{"compound": "Sn2Au3Ge", "space_group": "Cmc21", "method": "r²SCAN", "main component Vzz of the EFG tensor at Sn [×10²¹ V/m²]": 7.38, "(Vxx − Vyy)/Vzz at the Sn site": 0.97, "main component Vzz of the EFG tensor at Ge [×10²¹ V/m²]": -6.66, "(Vxx − Vyy)/Vzz at the Ge site": 0.38, "magnitude of the Ge quadrupole coupling constant [MHz]": 31.6, "highest NQR transition frequency for Ge [MHz]": 5.20}
{"compound": "Sc7Cs2CCl18", "space_group": "R-3", "method": "r2SCAN+rVV10", "main component Vzz of the EFG tensor at Cs [×10²¹ V/m²]": -0.75, "(Vxx − Vyy)/Vzz at the Cs site": 0.00, "magnitude of the Cs quadrupole coupling constant [MHz]": 0.062, "highest NQR transition frequency for Cs [MHz]": 0.013, "main component Vzz of the EFG tensor at C [×10²¹ V/m²]": -0.02}
{"compound": "PtLa2SrO6", "space_group": "P21/c", "method": "r²SCAN", "main component Vzz of the EFG tensor at Sr [×10²¹ V/m²]": -4.34, "(Vxx − Vyy)/Vzz at the Sr site": 0.26, "magnitude of the Sr quadrupole coupling constant [MHz]": 32.0, "highest NQR transition frequency for Sr [MHz]": 5.30, "main component Vzz of the EFG tensor at La [×10²¹ V/m²]": -15.5, "(Vxx − Vyy)/Vzz at the La site": 0.54}
{"compound": "Sc9Al3O2", "space_group": "P-3m1", "method": "r²SCAN", "main component Vzz of the EFG tensor at O [×10²¹ V/m²]": 0.00}